## clean (0001) facet of Ru, reaction Ru(EtCp)2 → C14H17Ru* + H* (by C-H scission; Ru(EtCp)2 = bis(ethylcyclopentadienyl)ruthenium) at a full inhibitor layer of (diethylamino)trimethylsilane (bound by SiMe3(NEt2) → SiC7H18N* + ½ H2; 1.9 per nm²), less one molecule per cell,, 1.57 nm² surface unit cell
r2SCAN+rVV10 results
remark: an unconfirmed saddle; the inhibitors move aside, over an unknown barrier
Bader charge of the reacting Ru atom at the transition state: 0.10 e
Bader charge of the reacting C atom at the transition state: -0.26 e
Bader charge of the reacting H atom at the transition state: -0.02 e